Calculated properties

Crystal; Symmetry; Method; Electronic density of states near the Fermi level (within about 0.2 eV) [states/eV per atom]; Arithmetic mean of the Voigt and Reuss shear moduli [GPa]; Young's modulus (Voigt–Reuss–Hill average) [GPa]; Voigt-Reuss-Hill Poisson ratio ν_VRH
tetragonal Au4Al3; I4/mmm; PBEsol; 0.155; 36.27; 99.92; 0.377